Computed values

r²SCAN gives Sr2CdIrO6 in C2/m an average electron effective mass of 3.50 m_0. r²SCAN predicts that Al1 Au2 Sr1 Zn1 in No. 119 has a worst-axis ρ_0λ of 27.0 ×10⁻¹⁶ Ω m². r²SCAN gives Au1 Ga2 Y1 in No. 63 a total DOS at the Fermi energy calculated with SOC of 0.34 per eV per atom. r²SCAN gives eta-Ti3N2 a real relative permittivity (n² − k²) at 633 nm of -2.3 and an imaginary relative permittivity (2nk) at 633 nm of 22.